Simulation summary

Bi4Se4IBr3 in Pm; MS2 (remark: doubtful: it relaxed to a cell whose proportions differ from the given one's by over 8%); enthalpy of mixing ΔH_mix from the Pnma end members BiSeI and BiSeBr 2.646 meV/atom